When MoO2F [P4/mmm] is calculated with r²SCAN+rVV10, from the Fermi surface, the mean plasma frequency is 4.49 eV.
When Tl2Ba2Mg11Sb2F34 [P-1] is calculated with r2SCAN, the lattice thermal conductivity in r2SCAN at 300 K in the best direction is 1.11 W/(m K).
We ran Boltzmann equation in r²SCAN on CaSiTeO6 [P312] (temperature: 300) and found that its mean lattice thermal conductivity at 300 K by the Boltzmann equation in r2SCAN is 13.46 W/(m K), its lattice thermal conductivity in r2SCAN at 300 K in the worst direction is 6.00 W/(m K), its ratio of the best direction's lattice thermal conductivity to the worst's at 300 K by the Boltzmann equation in r2SCAN is 2.85, its mean width of the phonons, as a share of their frequency, at 300 K by the Boltzmann equation in r2SCAN is 0.86 % and its share of the lattice thermal conductivity that is tunnelling between modes at 300 K by the Boltzmann equation in r2SCAN is 1.22 %.
When Hf2ZrN4 [R-3m] is calculated with HSE06, the calculated least direct gap is 2.20 eV, the density is 9.94 g/cm³ and the energy above competing phases is 74 meV/atom.
We ran r2SCAN on HfSn6S8 [Fm-3m] and found that its density is 5.03 g/cm³, its energy above competing phases is 73 meV/atom and its cohesive energy is 3.99 eV/atom.
When a (1 3 0) slab of CaNiO3 [Cmcm] (no spin) is calculated with r2SCAN, the surface energy is 1.05 J/m².
We ran r2SCAN on AlRhO3 [R3c] and found that its shear modulus is 124 GPa and its Young's modulus is 320 GPa.
We ran G0W0@r²SCAN (with r²SCAN's spin-orbit coupling added) on HfGe3O8 [C2/m] and found that its calculated least direct gap by G0W0 with spin-orbit coupling is 4.56 eV and its calculated excess of the least direct gap over the band gap by G0W0 with spin-orbit coupling is 0.00 eV.